Calculated properties

Crystal, Space group, System, Functional, Remark, Result
amorphous InGaZnO_x (In/Ga/Zn molar ratio 5/1/6), -, "O atom (of a hydroxyl; neighbours Zn at 2.01 Å (which has 4 O), In at 2.21 Å (6 O), In at 2.22 Å (6 O); H at 0.984 Å; 0.98 Å from the defect) at interstitial H (charge +1; as a hydroxyl; nearest metals Zn at 2.4 Å, Ga at 2.5 Å, In at 2.7 Å, In at 2.7 Å and In at 3.0 Å), broadening = 1 eV, energy calibrated to expt. ZnO peak", r²SCAN with half a core hole, not checked against measurements; a learned potential made the glass; includes a lasting rearrangement of the glass, X-ray absorption cross section at the single peak of the oxygen K edge 1.82 Mb
anatase TiO2, I41/amd, "Cr on Ti's site, charge +2, spin 1, about Cs symmetry, nucleus: O with 1 Cr at 1.78 Å and 2 Ti at 2.02 Å, 1.78 Å from the atom with the most spin", DFT-HSE06, "a lower, rearranged state exists; the ground state is unsure", ¹⁷O principal hyperfine coupling constant (smallest in magnitude) 3.23 MHz; intermediate-magnitude principal value of the ¹⁷O hyperfine tensor -5.57 MHz; largest-magnitude principal value of the ¹⁷O hyperfine tensor 10.1 MHz; core spin-polarisation contribution to A_iso(¹⁷O) -2.77 MHz
the reaction CH2C(CH2)NCHCH* → CH2C(CH2)N* + C2H2* on Ni/Si-terminated NiSi(010) (axes b < a < c), -, -, RPBE//rev-vdW-DF2, not checked against measurements, reaction energy for separately adsorbed reactants and products -0.23 eV
monoclinic HfO2, #14, "Si_Hf-H_i, net spin moment: 1 μB for charge 0, 0 μB for charge -1", DFT-r2SCAN, "one charge is never the lowest (negative U); one vibration describes it poorly; the host also self-traps holes; from an extrapolated curve; such barriers missed their lab check, and real ones can be far lower", "hole capture barrier E_b (classical, CCD, initial charge state q = -1) 0.02 eV; Marcus activation energy for hole capture by the defect in charge state -1 0.04 eV"
amorphous InGaZnO_x (In/Ga/Zn molar ratio 2/3/1), -, "O atom (bonded to 1 In, 1 Ga and 1 Zn; 3.68 Å from the defect) at an O vacancy (charge +2; the missing O was bonded to 4 In; nearest metals In at 2.0 Å, In at 2.3 Å, In at 2.3 Å, In at 2.4 Å and Ga at 3.8 Å)", DFT-r2SCAN, "not checked against measurements; a learned potential made the glass; includes a lasting rearrangement of the glass; without the cell's charged background, about 0.2 eV higher per unit of positive charge; with the core hole its sign may differ", "ΔE_B(O 1s, initial state) with respect to the pristine-film O average -0.71 eV; defect-induced initial-state shift in the O 1s binding energy of the same atom 0.09 eV"
amorphous SiO2 with one OH group to six Si (modelled as Si36O75H6), -, "reaction Si-O + HBr → Si-Br + H-O of one molecule with one Si-O bond, at one 1.61 Å bond picked for a low product, with the attacked Si bonded to 4 O, and the leaving O to 2 Si at an angle of 141° to the bond", r²SCAN+rVV10, this method missed its lab check on reaction energies; the glass is a bond-switching model, "net reaction energy E_rxn (reference: molecule in vacuum and empty glass matrix, negative values favorable) -0.13 eV"
amorphous InGaZnO_x (In/Ga/Zn molar ratio 1/2/1), -, "O atom (bonded to 3 Ga and 1 Zn; 3.05 Å from the defect) at an O vacancy (charge +2; the missing O was bonded to 1 In and 2 Ga; nearest metals In at 2.4 Å, Ga at 2.4 Å, Zn at 2.7 Å, Zn at 2.8 Å and Zn at 3.0 Å)", LAK on r²SCAN geometries, such values missed their lab check; a learned potential made the glass, ¹⁷O quadrupolar coupling constant C_Q 3.05 MHz
zincblende CSi, -, "point defect Mo_Si, net spin moment: 1 μB for charge +1, 2 μB for charge 0", HISS, -, ΔQ in the one-dimensional configuration coordinate diagram (+1/0) 0.61 amu^½ Å; ΔR_max between charge states +1 and 0 0.05 Å